DFT results

Crystal & Space group & Case & Method & Remark & Result \\
\hline
CaTiF6 & R-3 & - & HSE06 & - & onset of the high-absorption region (α ≥ 10/μm) 7.513 eV; reflectance R at λ = 589 nm 3.225 %; index of refraction at 589 nm 1.438; imaginary part of the refractive index at 589 nm 0.000; index of refraction at 193 nm 1.653; imaginary part of the refractive index at 193 nm 0.000 \\
Nb5Se2 & I4/mmm & - & GFN1-xTB (tight binding) & doubtful: it relaxed to a cell whose proportions differ from the given one's by over 8% & elastic stiffness constant C33 127.0 GPa; elastic stiffness constant C44 39.71 GPa; ν_VRH 0.271 \\
HoAs2O4I & P4/mmm & - & HSE06 & - & highest spin moment of any atom 3.928 μB \\
CaC2-III & C2/m & - & r2SCAN & doubtful & hole effective mass (harmonic mean over directions) 2.583 mₑ \\
V4MoSi3C8 & P3m1 & - & PBEsol & - & calculated E_gap 0.0 eV \\
ZnVO3 & C2/c & ferromagnetic order & SOGGA & - & DOS near EF (about ±0.4 eV) 0.425 states/eV per atom; spin polarisation near the Fermi level 93.84 %; highest spin moment of any atom 1.324 μB \\
Ru7Ag & Fmm2 & in the Co7Ag lattice & PBEsol & - & mean NN distance 2.472 Å; ⟨dNN⟩ (Ru site, 12-fold coordination) 2.505 Å \\
SrCa2Tl4O9 & R32 & - & r2SCAN & - & ρ 7.594 g/cc; mean NN distance 2.257 Å; unit-cell edge length a 5.850 Å; lattice parameter c 25.00 Å; ⟨dNN⟩ (Tl site, 6-fold coordination) 2.297 Å \\
theta-Al2Cu & I4/mcm & - & r2SCAN+D3(BJ) & - & DOS near EF (about ±0.2 eV) 0.311 states/eV per atom \\
RbIn2GaI4 & P2/m & - & MN15 & - & calculated smallest direct gap 3.253 eV \\
MnGeTe4 & C2/m & - & MS0 & - & DOS near EF (about ±0.2 eV) 0.526 states/eV per atom; spin polarisation near the Fermi level 15.08 %; highest spin moment of any atom 3.339 μB \\
ordered Hf0.25Zr0.75O2 & P1 & biaxial ε∥ = +1.5%, (001) plane & r2SCAN & doubtful & CBM effective mass 1.87 mₑ \\
Ti8Ni & I4/mmm & - & PBEsol & - & formation energy per atom 0.0 eV/atom \\
Ni4AgAl5 & P4/mmm & - & PET-OMat-S (machine-learned potential) & without LO-TO splitting & top zone-centre optical mode 356 cm⁻¹ \\
K2Au2SnTe4 & C222 & - & HSE06 & - & ρ 6.039 g/cc; mean NN distance 2.973 Å; unit-cell edge length a 5.824 Å; lattice parameter b 15.11 Å; lattice parameter c 6.881 Å; ⟨dNN⟩ (Sn site, 4-fold coordination) 2.772 Å \\
Ru3RhCo6 & P3m1 & +3% uniaxial strain along [1-100] & HSE06 & - & calculated E_gap 0.0 eV \\